crystal; symmetry; theory; reflectance at 450 nm [%]; reflectance at 550 nm [%]; reflectance at 633 nm [%]; reflectance at 650 nm [%]
Hf2Au8Al; Immm; DFT (r2SCAN); 53; 57; 55; 56
Ti₃C₂Bi; P6₃/mmc, No. 194; DFT (r2SCAN); 47; 42; 49; 51
Co₅Ni₃; Cmmm, No. 65; DFT (r2SCAN); 64; 60; 64; 65
Nd₂BiO₂; I4/mmm, No. 139; DFT (r2SCAN); 18; 9; 57; 60
TaNb₂Au₂; I4/mmm, No. 139; DFT (r2SCAN); 55; 56; 54; 53
SrNi₂SnSb; P4/nmm, No. 129; DFT (r2SCAN); 30; 43; 54; 55
Sr2Cu4SbAs3; P-4m2; DFT (r2SCAN); 42; 34; 29; 31
NbV₂W₃; C2/m, No. 12; DFT (r2SCAN); 56; 56; 58; 59
Ti2Cu3Ga3; Pmmm; DFT (r2SCAN); 43; 43; 44; 44
Sc₃PtC; Imma, No. 74; DFT (r2SCAN); 41; 44; 39; 38
Mg₂RhAl₄Ge₂; I4/mmm, No. 139; DFT (r2SCAN); 63; 54; 51; 51
YPtAu₂; I4̄m2, No. 119; DFT (r2SCAN); 53; 52; 57; 57
LiZrPt; Cmcm, No. 63; DFT (r2SCAN); 41; 46; 50; 52
HfTiMnFe; P4mm, No. 99; DFT (r2SCAN); 46; 45; 45; 46
La₂Rh₂GeSi; P4mm, No. 99; DFT (r2SCAN); 50; 46; 45; 45
LaYPdCu; Amm2, No. 38; DFT (r2SCAN); 40; 50; 51; 51
HfMoAl₆; P4/mmm, No. 123; DFT (r2SCAN); 54; 48; 53; 54
TiTaSe₄; P2/m, No. 10; r2SCAN+rVV10; 22; 33; 44; 45
La₂Ni₃Ga₂; Cmcm, No. 63; DFT (r2SCAN); 53; 55; 56; 57
BiGaSbO6; P-31c; DFT (r2SCAN); 17; 19; 16; 16
Ti6GaAs2; P-62m; DFT (r2SCAN); 48; 42; 61; 62
Hf₆CoSi₂; P6̄2m, No. 189; DFT (r2SCAN); 49; 51; 53; 54
Y₅Mg₂Ni₂; Cmce, No. 64; DFT (r2SCAN); 53; 58; 58; 58
Ta₅Nb₄Pd; P4/mmm, No. 123; DFT (r2SCAN); 49; 56; 61; 63
Zr₂PdCu₃In₂; P4̄m2, No. 115; DFT (r2SCAN); 40; 40; 48; 49
Au; R-3m; DFT (r2SCAN); 42; 47; 92; 94
Y₃Sc; P6̄m2, No. 187; DFT (r2SCAN); 54; 55; 54; 53
Ca₃GaN; Pm3̄m, No. 221; DFT (r2SCAN); 15; 24; 26; 26
Sr₂Pd₆BAs; R3̄m, No. 166; DFT (r2SCAN); 40; 51; 50; 49
Hf₂CrB₆; P6/mmm, No. 191; DFT (r2SCAN); 46; 44; 45; 46
Ca₂LaIr₉; R3̄m, No. 166; DFT (r2SCAN); 64; 67; 68; 68
CaLa4Ag5; P4/mmm; DFT (r2SCAN); 44; 52; 52; 53